compound; symmetry; case; method; magnetization M [μ_B/atom]
NaBaVF6; P312; +1% biaxial strain in the (0001) plane; r2SCAN; 0.22